First-principles data

Q: What does HSE12 give for a neutral B interstitial in GaZn8Mg3 [Cm] (36 atoms per supercell)?
A: The near-Fermi-level density of states (DOS, window half-width ≈ 0.4 eV) is 0.223 states/eV per atom.